Simulation summary

- BaCeO3 in Imma: r²SCAN high-frequency relative permittivity 4.92, lattice contribution to the permittivity ε_latt 24.9, refractive index (RI) 2.22, optical anisotropy Δn 0.030, sub-bandgap reflectance 0.143, electronic polarizability volume 11.6 Å³ per formula unit